Sb substituted at the Cu position in non-crystalline Cu50Zr50, site-averaged by PBEsol on r²SCAN geometries (remark: the same calculation in r2SCAN missed its lab check; a learned potential made the glass; only 1 site gave a value; sites were chosen for an easy hop of the host's atom) => activation energy of the vacancy hop relative to Cu's own (barrier difference less binding) -0.06 eV
Sb substituted at the Cu position in non-crystalline Cu50Ta50, site-averaged by RPBE on r²SCAN geometries (remark: the same calculation in r2SCAN missed its lab check; a learned potential made the glass; only 1 site gave a value; sites were chosen for an easy hop of the host's atom) => activation energy of the vacancy hop relative to Cu's own (barrier difference less binding) -0.08 eV